Calculated properties

Calculations on MnNiP (manganese nickel phosphide) (Pnma) with r2SCAN yield a mean atomic volume of 11.9 Å³ per atom.